First-principles data

| crystal | case | method | remark | ²H C_Q [MHz] | EFG asymmetry parameter η |
|---|---|---|---|---|---|
| low-density a-InGaZnO4 model with ρ = 5.24 g·cm⁻³ | H atom (of a hydroxyl; nearest O at 0.966 and 2.47 Å; its O has Ga at 1.88 Å (which has 4 O), In at 2.15 Å (5 O)) at interstitial H (charge +1; as a hydroxyl; nearest metals Ga at 2.4 Å, In at 2.6 Å, Zn at 3.2 Å, Zn at 3.4 Å and Ga at 3.8 Å) | LAK on r²SCAN geometries | such values missed their lab check, which had only other elements; a learned potential made the glass; the structure isn't a minimum in HSE06 | 0.299 | 0.09 |
| indium gallium oxide (amorphous, 1 In per 5 Ga) | H atom (neighbours Ga at 1.57 Å (which has 4 O); nearest O at 2.74 and 2.82 Å) at an O vacancy holding one H (charge -1; as H on metal; the missing O was bonded to 1 In and 2 Ga; nearest metals Ga at 1.9 Å, In at 2.0 Å, Ga at 2.4 Å, Ga at 3.4 Å and Ga at 3.6 Å) | r2SCAN | such values missed their lab check, which had only other elements; a learned potential made the glass; metals trap two of the electrons, and in HSE06 such forms are almost never as stable as charge +1 | 0.072 | 0.06 |
| amorphous In-Ga-Zn-O (In:Ga:Zn = 3:1:2) | H atom (of a hydroxyl; nearest O at 0.989 and 1.69 Å; its O has Ga at 1.91 Å (which has 5 O), Zn at 2.02 Å (4 O)) at interstitial H (charge -1; as a hydroxyl; nearest metals Zn at 2.3 Å, Ga at 2.4 Å, Zn at 2.7 Å, In at 2.8 Å and Ga at 2.8 Å) | LAK on r²SCAN geometries | such values missed their lab check, which had only other elements; a learned potential made the glass; it may ionize in a larger cell; metals trap two of the electrons, and in HSE06 such forms are almost never as stable as charge +1; includes a lasting rearrangement of the glass | 0.218 | 0.03 |
| amorphous In-Zn oxide (In:Zn = 1:3) | H atom (of a hydroxyl; nearest O at 0.985 and 1.67 Å; its O has Zn at 1.97 Å (which has 4 O), Zn at 2.17 Å (5 O), Zn at 2.37 Å (5 O)) at interstitial H (charge -1; as a hydroxyl; nearest metals Zn at 2.3 Å, Zn at 2.4 Å, Zn at 2.5 Å, Zn at 2.7 Å and Zn at 2.9 Å) | r2SCAN | such values missed their lab check, which had only other elements; a learned potential made the glass; it may ionize in a larger cell; metals trap two of the electrons, and in HSE06 such forms are almost never as stable as charge +1; includes a lasting rearrangement of the glass | 0.230 | 0.03 |
| amorphous In-Ga-Zn-O (In:Ga:Zn = 5:1:6) | H atom (neighbours Zn at 1.58 Å (which has 3 O), In at 2.24 Å (3 O); nearest O at 2.40 and 2.73 Å) at an O vacancy holding one H (charge -1; as H on metal; the missing O was bonded to 2 In and 2 Zn; nearest metals Zn at 1.8 Å, In at 2.0 Å, Zn at 2.3 Å, In at 2.7 Å and In at 3.7 Å) | r2SCAN | such values missed their lab check, which had only other elements; a learned potential made the glass; it may ionize in a larger cell; metals trap two of the electrons, and in HSE06 such forms are almost never as stable as charge +1 | 0.058 | 0.29 |
| amorphous In2O3 | H atom (of a hydroxyl; nearest O at 0.978 and 2.22 Å; its O has In at 2.27 Å (which has 6 O), In at 2.33 Å (6 O)) at interstitial H (charge +1; as a hydroxyl; nearest metals In at 2.6 Å, In at 2.8 Å, In at 2.9 Å, In at 3.2 Å and In at 3.3 Å) | HSE06 on r²SCAN geometries | such values missed their lab check, which had only other elements; a learned potential made the glass | 0.267 | 0.04 |
| indium zinc oxide (amorphous, 1 In per 2 Zn) | H atom (neighbours Zn at 1.75 Å (which has 3 O), Zn at 2.06 Å (4 O), In at 2.13 Å (5 O); nearest O at 2.77 and 2.78 Å) at an O vacancy holding one H (charge +1; as H on metal; the missing O was bonded to 2 In and 2 Zn; nearest metals Zn at 2.0 Å, Zn at 2.1 Å, In at 2.1 Å, In at 2.4 Å and Zn at 3.4 Å) | r2SCAN | such values missed their lab check, which had only other elements; a learned potential made the glass; the sign means little, as η is near 1 | -0.028 | 0.92 |
| indium zinc oxide (amorphous, 5 In per 1 Zn) | H atom (of a hydroxyl; nearest O at 0.990 and 1.88 Å; its O has In at 2.26 Å (which has 6 O), In at 2.32 Å (5 O), In at 2.41 Å (6 O)) at interstitial H (charge +1; as a hydroxyl; nearest metals In at 2.6 Å, In at 2.7 Å, In at 2.9 Å, In at 3.0 Å and In at 3.2 Å) | r2SCAN | such values missed their lab check, which had only other elements; a learned potential made the glass | 0.225 | 0.09 |
| indium gallium oxide (amorphous, 3 In per 1 Ga) | H atom (neighbours Ga at 1.65 Å (which has 3 O), In at 1.93 Å (4 O); nearest O at 2.46 and 2.48 Å) at an O vacancy holding one H (charge -1; as H on metal; the missing O was bonded to 2 In and 1 Ga; nearest metals In at 2.0 Å, In at 2.0 Å, In at 3.4 Å, In at 3.4 Å and In at 3.5 Å) | LAK on r²SCAN geometries | such values missed their lab check, which had only other elements; a learned potential made the glass; metals trap two of the electrons, and in HSE06 such forms are almost never as stable as charge +1 | 0.083 | 0.12 |
| amorphous In-Ga-Zn oxide (In:Ga:Zn = 10:1:1) | H atom (neighbours In at 1.81 Å (which has 5 O), In at 1.88 Å (4 O); nearest O at 2.61 and 2.64 Å) at an O vacancy holding two H (charge 0; as two H on metals; the missing O was bonded to 4 In; nearest metals In at 2.1 Å, In at 2.2 Å, In at 2.3 Å, In at 2.3 Å and In at 3.4 Å) | LAK on r²SCAN geometries | such values missed their lab check, which had only other elements; a learned potential made the glass | 0.077 | 0.15 |
| amorphous In-Ga-Zn oxide (In:Ga:Zn = 4:2:3) | H atom (of a hydroxyl; nearest O at 0.973 and 2.06 Å; its O has Zn at 2.02 Å (which has 5 O), Zn at 2.03 Å (4 O), In at 2.45 Å (6 O)) at interstitial H (charge +1; as a hydroxyl; nearest metals Zn at 2.4 Å, In at 2.5 Å, Zn at 2.5 Å, In at 2.6 Å and In at 2.6 Å) | HSE06 on r²SCAN geometries | such values missed their lab check, which had only other elements; a learned potential made the glass | 0.275 | 0.04 |
| amorphous In-Ga-Zn-O (In:Ga:Zn = 1:2:1) | H atom (neighbours Zn at 1.67 Å (which has 3 O), Ga at 1.86 Å (4 O); nearest O at 2.47 and 2.63 Å) at interstitial H (charge -1; as H on metal; nearest metals Zn at 1.7 Å, Ga at 1.9 Å, Zn at 2.6 Å, Ga at 2.9 Å and In at 3.0 Å) | HSE06 on r²SCAN geometries | such values missed their lab check, which had only other elements; a learned potential made the glass; usually not the lowest form at this charge; includes a lasting rearrangement of the glass | 0.059 | 0.24 |
| gallium zinc oxide (amorphous, 1 Ga per 2 Zn) | H atom (of a hydroxyl; nearest O at 0.979 and 2.01 Å; its O has Ga at 1.97 Å (which has 4 O), Zn at 1.98 Å (4 O)) at interstitial H (charge +1; as a hydroxyl; nearest metals Zn at 2.3 Å, Ga at 2.4 Å, Ga at 2.8 Å, Zn at 3.0 Å and Zn at 3.1 Å) | HSE06 on r²SCAN geometries | such values missed their lab check, which had only other elements; a learned potential made the glass; includes a lasting rearrangement of the glass | 0.258 | 0.10 |
| amorphous In-Zn oxide (In:Zn = 2:1) | H atom (neighbours Zn at 1.72 Å (which has 3 O), In at 1.82 Å (4 O); nearest O at 2.47 and 2.65 Å) at interstitial H (charge -1; as H on metal; nearest metals Zn at 1.7 Å, In at 1.8 Å, Zn at 3.0 Å, In at 3.2 Å and In at 3.3 Å) | r2SCAN | such values missed their lab check, which had only other elements; a learned potential made the glass; usually not the lowest form at this charge | 0.075 | 0.19 |
| amorphous In-Ga-Zn oxide (In:Ga:Zn = 4:1:1) | H atom (of a hydroxyl; nearest O at 0.982 and 1.84 Å; its O has In at 2.16 Å (which has 5 O), In at 2.18 Å (5 O)) at an O vacancy holding two H (charge +2; as one H on metal and a hydroxyl; the missing O was bonded to 3 In and 1 Ga; nearest metals In at 2.2 Å, In at 2.2 Å, In at 2.3 Å, Ga at 2.4 Å and In at 3.1 Å) | HSE06 on r²SCAN geometries | such values missed their lab check, which had only other elements; a learned potential made the glass | 0.239 | 0.10 |
| amorphous In-Ga-Zn oxide (In:Ga:Zn = 5:1:3) | H atom (of a hydroxyl; nearest O at 1.005 and 1.68 Å; its O has In at 2.21 Å (which has 6 O), In at 2.33 Å (6 O), In at 2.44 Å (5 O)) at interstitial H (charge +1; as a hydroxyl; nearest metals In at 2.5 Å, In at 2.6 Å, In at 2.7 Å, In at 2.7 Å and In at 3.0 Å) | r2SCAN | such values missed their lab check, which had only other elements; a learned potential made the glass | 0.180 | 0.10 |